DFT results

| Crystal | Space group | System | Functional | Remark | N(E) within ~0.4 eV of EF [states/eV per atom] |
|---|---|---|---|---|---|
| Zr4GaCo | I422 | - | r2SCAN+rVV10 | - | 1.129 |
| YZn2Ga2 | #129 | neutral Ga vacancy defect (Vac_Ga) (4-fold site), 30-atom cell | DFT (PBEsol) | - | 0.319 |
| La2Pt3Zn4In | #115 | neutral In antisite on the Zn site (In_Zn) (site 2 of 3), 30-atom cell | r2SCAN meta-GGA | - | 0.535 |
| PtCoO2 | #166 | Ag incorporated on the Pt sublattice (Ag_Pt), 14.3% Ag | AM05 | - | 0.331 |
| Rh2CuSi | #225 | Pd incorporated on the Rh sublattice (Pd_Rh), 1 in 16 | r2SCAN meta-GGA | - | 0.364 |
| ordered Cs0.5K0.5InPb | #99 | neutral Cs self-interstitial (Cs_i), 24-atom cell | DFT (PBEsol) | doubtful | 0.217 |
| SrRhGe2Si | #107 | neutral Si antisite on the Ge site (Si_Ge), 25-atom cell | r2SCAN+D3(BJ) | - | 0.359 |
| AgGaAl5 | #123 | Hg incorporated on the Ga sublattice (Hg_Ga), 1 in 4 | WC | - | 0.393 |